Simulation summary

Within r²SCAN, the Ca$_2$Pd$_2$Cd (001) surface (Immm, orthorhombic) is found to have a γ$_{surf}$ of 0.8 J/m2.
the BaSrAuSn (110) surface (F-43m, cubic) was studied in r²SCAN, where its γ$_{surf}$ equals 0.4 J/m2.
Within r2SCAN+rVV10, the hexagonal InN (21-30) surface is found to have a γ$_{surf}$ of 1.7 J/m2.
Within r2SCAN+rVV10, the YZrTe (112) surface (I4/mmm, tetragonal) is found to have a γ$_{surf}$ of 1.3 J/m2.
the ZrPt$_5$Al$_2$ (113) surface (P4/mmm, tetragonal) was studied in r²SCAN, where its γ$_{surf}$ equals 1.6 J/m2.
the Nb$_3$B$_2$ (100) surface (P4/mbm, tetragonal) was studied in GGA-PBE, where its γ$_{surf}$ equals 3.1 J/m2.
Within r2SCAN+rVV10, the CaPtBe (110) surface (I4$_1$md, tetragonal) is found to have a γ$_{surf}$ of 1.2 J/m2.
The (0001) surface of BaTh2Cu6 (P6/mmm) was studied in r²SCAN, where its γ$_{surf}$ equals 0.8 J/m2.
Within r²SCAN, the LaAlGe (112) surface (I4$_1$md, tetragonal) is found to have a γ$_{surf}$ of 0.9 J/m2.
Within r²SCAN, the Pt$_2$ZrAl (111) surface (Fm-3m, cubic) is found to have a γ$_{surf}$ of 1.3 J/m2.
the WNiP (112) surface (Pnma, orthorhombic) (no spin) was studied in r²SCAN, where its γ$_{surf}$ equals 1.3 J/m2.
The (100) surface of V8Pt (I4/mmm) was studied in GGA-PBE, where its γ$_{surf}$ equals 2.7 J/m2.